Calculated properties

Q: What does LDA give for Ruddlesden-Popper Ba3Zr2O7 (stress-free) (remark: not checked against measurements)?
A: The energy relative to 2 perovskite BaZrO3 + 1 rock-salt BaO is -188.8 meV per formula unit.